formula; symmetry; case; method; remark; result; experimental value
rhombohedral LiCa2AgCl6; R3; under an applied pressure of 1 GPa; N12; -; mean atomic volume 23.4 Å3/atom; -
Rh5RuAl6; Cmmm; -; r2SCAN meta-GGA; -; bulk elastic modulus 217 GPa; -
orthorhombic Mg4Sn3; Immm; -; DFT (PBEsol); -; "density of states N(E) averaged over approximately EF ± 0.2 eV 0.402 states/eV per atom; G_Hill 10.06 GPa; polycrystalline Young's modulus (Hill) 28.20 GPa; VRH Poisson's ratio 0.401; longitudinal acoustic velocity (polycrystalline average) 3.618 km s⁻¹; polycrystalline transverse sound velocity 1.469 km s⁻¹"; -
tetragonal Ti2TaMoCu2; P4mm; -; HSE12s; -; computed bandgap energy 0.00 eV; -
B20 ruthenium monosilicide; -; +1.5% biaxial strain parallel to (111); r2SCAN meta-GGA; -; mean atomic volume 13.3 Å3/atom; -
Ga4N3P; Cm; -; LAK; -; computed smallest direct gap 0.321 eV; -
Lu; P63/mmc; -; WC; -; "density of states N(E) averaged over approximately EF ± 0.2 eV 1.728 states/eV per atom; Fermi-surface average of vF 2.907 10⁵ m/s"; -
orthorhombic TaRuCoAl; Pmmm; -; HSE06 hybrid DFT; -; magnetic moment 0.26 μB/atom; -
orthorhombic VRuCoAg; Pmmm; -; r2SCAN meta-GGA; doubtful; magnetic moment 0.22 μB/atom; -
rhombohedral Ge3Sc2Se3Te3; R3m; under an applied pressure of 4 GPa; rev-vdW-DF2; -; mean atomic volume 23.8 Å3/atom; -
GeIBr2; C2/m; -; PET-OMAD-S+D3(BJ) (machine-learned potential); -; mean atomic volume 33.9 Å3/atom; -
hexagonal V2MoCrN4; P-6m2; -; HSE06 hybrid DFT; -; ΔEf -0.64 eV atom⁻¹; -
tetragonal Na2Fe2OSe2; I4/mmm; uudd state; DFT (PBEsol); -; magnetic moment 0.00 μB/atom; -
tetragonal InGa2Al2P5; I-4m2; -; GFN1-xTB (tight binding); -; "G_Hill 35.67 GPa; polycrystalline Young's modulus (Hill) 91.73 GPa; single-crystal elastic constant C11 124.7 GPa; single-crystal elastic constant C12 33.28 GPa; single-crystal elastic constant C13 55.96 GPa; single-crystal elastic constant C33 102.3 GPa"; -
monoclinic Sn3PtSSe7; Cm; -; mBEEF; doubtful: it includes the strain energy of another functional's geometry; ΔEf -0.33 eV atom⁻¹; -
orthorhombic Fe2Ni; Immm; +1% biaxial strain parallel to (010); DFT (PBEsol); -; "length of lattice vector a 2.530 Å; b lattice parameter 3.334 Å; length of lattice vector c 7.884 Å; theoretical density 8.510 g/cm³; mean nearest-neighbour distance 2.465 Å; shortest bond length from Ni to its first coordination sphere 2.465 Å"; -
triclinic MgCd2Zn2O5; P1; -1% biaxial strain parallel to (001); GAM; -; computed bandgap energy 0.84 eV; -
tetragonal Ta8Ru3Cu5; P4mm; -; DFT (PBEsol); -; "single-crystal elastic constant C33 292.0 GPa; single-crystal elastic constant C44 107.7 GPa; VRH Poisson's ratio 0.341; longitudinal acoustic velocity (polycrystalline average) 4.825 km s⁻¹; polycrystalline transverse sound velocity 2.370 km s⁻¹; Debye characteristic temperature from elastic data 321.0 K"; -
rhombohedral Zr7Ni6; R-3m; -; optPBE-vdW; -; mean atomic volume 16.8 Å3/atom; -
tetragonal Ru2NiAl3; P4/mmm; uniaxial strain ε = -1.6% along [001]; r2SCAN meta-GGA; -; mean ε_trans 0.489 %; -
hexagonal CsCuSe; P6_3/mmc; using the TlCuSe cell parameters; GW (G₀W₀@HSE06); -; computed bandgap energy 1.83 eV; -
rhombohedral In4GaP5; R-3m; using the In4GaAs5 cell parameters; BLYP; -; computed bandgap energy 0.00 eV; unstrained Ga0.2In0.8P (alloy, F-43m): band gap 1.54 eV (single crystal, 300 K, direct, absorption)
orthorhombic TaNb2MoW12; Fmmm; under an applied pressure of 4 GPa; r2SCAN meta-GGA; -; "distance from Ta to its farthest first-shell neighbor 2.753 Å; ΔV/V -1.336 %"; -
cubic CaLaAuCd; F-43m; -; DFT (PBEsol); -; bulk elastic modulus 57 GPa; -